Cs3PbCe3Te8 (R-3m) was studied in r2SCAN+rVV10, where its theoretical whole band gap of the insulating spin equals 0.42 eV.
Within r²SCAN, SrCaPtZn (Amm2) is found to have an elastic constant (C11) of 75.0 GPa, an elastic constant (C12) of 29.3 GPa, an elastic constant (C13) of 34.8 GPa, an elastic constant (C22) of 60.8 GPa, an elastic constant (C23) of 30.4 GPa and an elastic constant (C33) of 63.4 GPa.
K3SmDy2S6 (C2/m) was studied in r2SCAN+rVV10, where its electrons per atom (filled shells, K 3p) equals 6.0, its band centre from the valence band top (filled shells, K 3p) equals -12.70 eV, its electrons per atom (filled shells, Sm 5d) equals 1.8, its electrons per atom (filled shells, Dy 5d) equals 1.8, its electrons per atom (filled shells, S 3p) equals 4.9 and its band centre from the valence band top (filled shells, S 3p) equals -1.42 eV.
Within r²SCAN, ordered Ti2CSe0.5S0.5 (P-6m2) is found to have a shear modulus of 133 GPa, a Young's modulus of 320 GPa, a Poisson ratio of 0.20, a density of 5.24 g/cm³, a hydrostatic bulk modulus of 180 GPa and a universal anisotropy index of 0.06.